crystal	symmetry	case	method	electron work function [eV]
Mn2Cu2In3(001) surface	Pnma	-	r²SCAN	4.22
orthorhombic BaNi2P4(011) surface	-	nonmagnetic calculation	r²SCAN	2.84
NbNi2Te3	P21/m	(10-1) surface, no spin	r2SCAN+rVV10	4.75
TiNiRh2(001) surface	Cmcm	-	r²SCAN	4.67
SrIrSi4(100) surface	Pmma	-	GGA-PBEsol	4.19
Cr2GeC MAX phase(10-10) surface	-	-	r²SCAN	4.36
La2Pd3Hg5(101) surface	Ibam	-	r²SCAN	3.67
Ac3GaO(211) surface	Pm-3m	-	r²SCAN	2.65
LuHgHf2N2(10-12) surface	P6_3/mmc	-	r²SCAN	3.47
Pt2B(111) surface	Cmcm	-	r2SCAN+rVV10	5.38
Ta4FeSiB2(001) surface	I4/mcm	-	r²SCAN	4.70
HfIrGe(112) surface	Pnma	-	r²SCAN	4.45